orthorhombic MgMnS<sub>2</sub> (Pmma) was studied in r2SCAN+rVV10, where its magnetic moment equals 0.00 μB/atom.

Within r2SCAN, rhombohedral C<sub>2</sub>N<sub>3</sub>Ti<sub>4</sub>U (R-3m) (remark: the magnetic order is undecided) is found to have a magnetic moment of 0.00 μB/atom.

Within PBE, tetragonal CuLiMoO<sub>4</sub> (I-4) is found to have a magnetic moment of 0.00 μB/atom.

Within PBE, W2Be3B (P63/mmc) is found to have a magnetic moment of 0.00 μB/atom.

tetragonal GeHgPo<sub>4</sub>Rb<sub>2</sub> (I-42m) was studied in r2SCAN+rVV10, where its magnetic moment equals 0.00 μB/atom.

orthorhombic Co<sub>6</sub>PdPt (Pmma) was studied in r2SCAN, where its magnetic moment equals 1.50 μB/atom.

monoclinic Lu<sub>2</sub>O<sub>9</sub>Pr<sub>4</sub> (C2/m) was studied in r2SCAN (remark: 4f moments left out), where its magnetic moment equals 0.00 μB/atom.

hexagonal iron trihydroxide (P6<sub>3</sub>) was studied in r2SCAN, where its magnetic moment equals 0.00 μB/atom.

Within r2SCAN, hexagonal B<sub>4</sub>Sc<sub>3</sub>Zn (P-6m2) is found to have a magnetic moment of 0.00 μB/atom.

Within r2SCAN, tetragonal Ag<sub>2</sub>F<sub>5</sub> (P4/m) is found to have a magnetic moment of 0.00 μB/atom.

monoclinic Cl<sub>2</sub>HgO<sub>4</sub>Si<sub>2</sub> (P2<sub>1</sub>/m) was studied in r2SCAN+rVV10, where its magnetic moment equals 0.00 μB/atom.

Within r2SCAN+U, rhombohedral Cl<sub>6</sub>MoV (R-3) is found to have a magnetic moment of 0.62 μB/atom.